First-principles data

PBE gives a (0001) film of Al (about 12 Å thick, with Co for the outermost Al) (remark: doubtful) a work function φ of 4.65 eV.